rock salt ZnO with Co on 16.7% of the cation sites, stress-free, one quasi-random Zn40Co8O48 cell / LDA (remark: not checked against measurements) / lattice parameter a: 4.199 Å
AlN with dual cation substitution by Sr (4.17%) and Ti (4.17%) in the layered-hexagonal (h-BN-type) phase, layers held planar, fully relaxed, single Al44Sr2Ti2N48 SQS / LDA (remark: not checked against measurements) / lattice parameter a: 3.321 Å / c: 4.174 Å
layered hexagonal (held flat) AlN with Mg on 25% of the cation sites and Ge on 25% of the cation sites, stress-free, one quasi-random Al24Mg12Ge12N48 cell / r2SCAN+rVV10 (remark: not checked against measurements) / lattice parameter a: 3.352 Å / c: 4.270 Å
Ca/Zr co-doped SrTiO3 perovskite (1 Ca replacing Sr and 1 Zr replacing Ti per 8 f.u.), one special quasirandom structure, stress-free, space group P1, pseudo-cubic axes ordered a ≤ b ≤ c / PBEsol (remark: not checked against measurements) / lattice parameter a: 3.910 Å / cell parameter along the b axis: 3.911 Å / lattice constant c: 3.918 Å / V_cell/Z: 59.91 Å3
Mn-doped zinc-blende ZnO (33.3% of cations replaced), fully relaxed, single Zn32Mn16O48 SQS / PBEsol (remark: not checked against measurements; an electronic state is unsure) / lattice parameter a: 4.597 Å
AlN with dual cation substitution by Ga (16.7%) and Gd (16.7%) in the layered-hexagonal (h-BN-type) phase, layers held planar, fully relaxed, single Al32Ga8Gd8N48 SQS / r2SCAN (remark: not checked against measurements) / lattice parameter a: 3.429 Å / c: 4.453 Å
layered hexagonal ZnO alloyed with Ca (8.33% of the cation sublattice), flat layers imposed, film constrained in plane to the (0001) net of the wurtzite phase, equibiaxial strain -1%, alloy modeled by one Zn44Ca4O48 SQS / PBEsol (remark: not checked against measurements) / lattice parameter a: 3.240 Å / c: 5.143 Å
zinc blende GaN co-doped with 4.17% Li and 4.17% Nb on the cation sites, fully relaxed, single Ga44Li2Nb2N48 SQS / LDA (remark: not checked against measurements) / lattice parameter a: 4.474 Å
layered hexagonal (held flat) Al0.67Sc0.33N with As on 2.08% of the anion sites, stress-free, one quasi-random Al32Sc16N47As cell / r2SCAN+rVV10 (remark: not checked against measurements) / lattice parameter a: 3.438 Å / c: 4.349 Å
rock salt AlN with Be on 4.17% of the cation sites and Zr on 4.17% of the cation sites, stress-free, one quasi-random Al44Be2Zr2N48 cell / PBEsol (remark: not checked against measurements) / lattice parameter a: 4.075 Å
vacancy-compensated Tm-doped Pca2₁ HfO2, Tm on 6.25% of cation sites and vacancies on 1.56% of O sites, fully relaxed, single Hf30Tm2O63 SQS / HSE06 (remark: not checked against measurements) / lattice parameter a: 5.256 Å / unit-cell edge b: 5.048 Å / c: 5.088 Å
rock-salt MgO with 1 Sc for Mg and 1 Li for Mg in 16 formula units, lowest arrangement found, stress-free, space group I4/mmm, pseudocubic axes a ≤ b ≤ c / PBEsol (remark: not checked against measurements) / lattice parameter a: 4.220 Å / cell parameter along the b axis: 4.220 Å / lattice constant c: 4.230 Å / V_cell/Z: 18.83 Å3
zinc blende Al0.67Sc0.33N with Hf on 2.08% of the cation sites and C on 2.08% of the anion sites, stress-free, one quasi-random Al31Sc16HfCN47 cell / LDA (remark: not checked against measurements) / lattice parameter a: 4.511 Å
zinc blende AlN with Sr on 12.5% of the cation sites and Si on 12.5% of the cation sites, stress-free, one quasi-random Al36Sr6Si6N48 cell / LDA (remark: not checked against measurements) / lattice parameter a: 4.447 Å
wurtzite ZnO with Cd on 8.33% of the cation sites, (0001) film at -2% biaxial strain, one quasi-random Zn44Cd4O48 cell / PBEsol (remark: not checked against measurements) / lattice parameter a: 3.194 Å / c: 5.360 Å
layered hexagonal (held flat) AlN with Ca on 16.7% of the cation sites and Zr on 16.7% of the cation sites, clamped to the wurtzite phase's (0001) plane at +3% biaxial strain, one quasi-random Al32Ca8Zr8N48 cell / r2SCAN (remark: not checked against measurements) / lattice parameter a: 3.409 Å / c: 4.532 Å
Si-alloyed polar Pca2₁ Hf0.25Zr0.75O2 with Si on 6.25% of cation sites, fully relaxed, single Zr23Hf7Si2O64 SQS / LDA (remark: not checked against measurements; a more distorted form of the stress-free polar phase is lower) / lattice parameter a: 5.226 Å / unit-cell edge b: 4.979 Å / c: 4.997 Å
held-flat layered hexagonal Al0.75Sc0.25N with 6.25% O substituting on the anion sublattice and 2.08% charge-compensating vacancies on the cation sublattice, film constrained in plane to the (0001) net of the wurtzite phase, equibiaxial strain -3%, alloy modeled by one Al35Sc12N45O3 SQS / LDA (remark: not checked against measurements) / lattice parameter a: 3.107 Å / c: 4.556 Å
layered hexagonal (held flat) GaN with Sr on 4.17% of the cation sites and Ti on 4.17% of the cation sites, stress-free, one quasi-random Ga44Sr2Ti2N48 cell / r2SCAN (remark: not checked against measurements) / lattice parameter a: 3.348 Å / c: 4.745 Å
zinc blende AlN co-doped with 12.5% Zn and 4.17% W on the cation sites, fully relaxed, single Al40Zn6W2N48 SQS / PBEsol (remark: not checked against measurements) / lattice parameter a: 4.421 Å
ZnO with dual cation substitution by Na (16.7%) and Ga (16.7%) in the layered-hexagonal (h-BN-type) phase, layers held planar, fully relaxed, single Zn32Na8Ga8O48 SQS / r2SCAN+rVV10 (remark: not checked against measurements) / lattice parameter a: 3.472 Å / c: 4.384 Å
rock salt-type AlN:In,Lu (4.17% In, 4.17% Lu, relative to all cations), fully relaxed, single Al44In2Lu2N48 SQS / PBEsol (remark: not checked against measurements) / lattice parameter a: 4.115 Å
layered hexagonal GaN alloyed with Lu (33.3% of the cation sublattice), flat layers imposed, film constrained in plane to the (0001) net of the wurtzite phase, equibiaxial strain -2%, alloy modeled by one Ga32Lu16N48 SQS / r2SCAN+rVV10 (remark: not checked against measurements) / lattice parameter a: 3.291 Å / c: 5.430 Å
perovskite SrZrO3 with 1 Mg for Zr and 1 O vacancy in 8 formula units, lowest arrangement found, stress-free, space group P1, pseudocubic axes a ≤ b ≤ c / LDA (remark: not checked against measurements) / lattice parameter a: 4.041 Å / cell parameter along the b axis: 4.042 Å / lattice constant c: 4.048 Å / V_cell/Z: 66.12 Å3 / mean interoctahedral B–X–B bond angle: 154.9 ° / maximum deviation from 90° of the angles between lattice vectors: 0.4 °